Computed values

In experiments on ZnSe (F-43m), the band gap is 2.7 eV (zincblende, 298 K). Within r2SCAN, zinc-blende ZnSe (F-43m) is found to have a computed band gap of 2.0 eV.
The (112̄0) surface of Hg₂SeTe (P3m1) (thickness t = 6.6 Å) was studied in LDA, where its surface energy equals 0.2 J/m2.